tetragonal Sc2NiIn in #123 | MACE-MPA-0 (machine-learned potential) (remark: without LO-TO splitting) | ω_max(Γ) 207 cm^-1